DFT results

r²SCAN+rVV10 predicts that an AbA CbC-stacked heterobilayer of Janus H-WSTe (S-W-Te from bottom to top) on MoSe2 (site order bottom to top, uppercase = anion, coherently strained layers) (remark: not checked against measurements) has a stacking energy relative to AbA BaB of 11.12 meV per unit cell, an interlayer gap Δz between the interfacial atomic planes of 3.183 Å, an electrostatic potential of the top vacuum region relative to the bottom one of 1414.5 mV, an interlayer shear mode of rigid layers of 13.4 1/cm, an interlayer breathing mode of rigid layers of 25.4 1/cm and a Δne transferred from the lower to the upper layer of 1.98 ×10¹² cm⁻². HSE06-D3(BJ) on r²SCAN+rVV10 geometries gives a bilayer of MoSSe (S-Mo-Se from the bottom) midway between AbA BaB and AbA CbC stacking (bottom-up stacking notation, uppercase anions) (remark: not checked against measurements; sensitive to the layer spacing, which this method didn't relax) a stacking energy relative to AbA BaB of 33.40 meV per unit cell. r²SCAN+rVV10 gives a bilayer of WSSe (S-W-Se from the bottom) on MoSSe (S-Mo-Se from the bottom) with its upper layer shifted 5/6 of the cell's long diagonal from AbA AcA stacking (sites lettered from the bottom, anions in capitals, strained to a common lattice, AbA BaB is at 1/3) (remark: not checked against measurements) a stacking energy relative to AbA BaB of 47.67 meV per unit cell, an interlayer gap Δz between the interfacial atomic planes of 3.549 Å and an electrostatic potential of the top vacuum region relative to the bottom one of 1417.0 mV. DFT-LDA gives a bilayer of WSSe (S-W-Se from the bottom) on WSSe (Se-W-S from the bottom) midway between AbA BaB and AbA CbC stacking (bottom-up stacking notation, uppercase anions) (remark: not checked against measurements) a stacking energy relative to AbA BaB of 24.25 meV per unit cell and an interlayer gap Δz between the interfacial atomic planes of 3.071 Å.